Calculated properties

r²SCAN gives Y_La (site 2 of 3) in lanthanum(III) oxide [R-3, no. 148] (1-in-12 replacement) a lattice constant a of 6.209 Å, a lattice constant c of 16.55 Å, a mean distance from the doped site to its 6 nearest neighbours of 2.323 Å and a change in volume per atom of -2.063 %.
r²SCAN predicts that TiMnCu4Ga2 [P4/mmm] has a lattice constant a of 4.236 Å, a lattice constant c of 5.872 Å, a density of 7.822 g/cm³, a mean distance to the nearest neighbour of 2.574 Å and a mean distance from Ti to its 14 nearest neighbours of 2.751 Å.
r²SCAN predicts that GaGe2Bi [I-42d, no. 122] has a lattice constant a of 6.020 Å, a lattice constant c of 12.13 Å, a density of 6.404 g/cm³, a mean distance to the nearest neighbour of 2.550 Å and a shortest distance between two atoms of 2.478 Å.
r²SCAN predicts that La2Zn2In [P4/mbm] has a lattice constant a of 7.300 Å and a lattice constant c of 4.801 Å.
HSE06 gives N_O in BaTlO6I [P312, no. 149] (1-in-18 replacement) a lattice constant a of 5.559 Å, a lattice constant c of 5.639 Å, a mean distance from the doped site to its nearest neighbour of 2.016 Å and a change in volume per atom of 0.928 %.
r²SCAN gives Zr4SnS8 [R-3m, no. 166] a lattice constant a of 7.281 Å and a lattice constant c of 20.55 Å.
GGA-PBEsol predicts that TlIn4I5 [C2/m, no. 12] has a lattice constant a of 8.350 Å, a lattice constant b of 4.821 Å and a lattice constant c of 19.89 Å.
r²SCAN gives Re_Ta in tantalum(V) oxide [Cmmm, no. 65] (1-in-8 replacement) a lattice constant a of 3.850 Å, a lattice constant b of 12.96 Å, a lattice constant c of 3.844 Å, a mean distance from the doped site to its 6 nearest neighbours of 1.950 Å and a change in volume per atom of -0.595 %.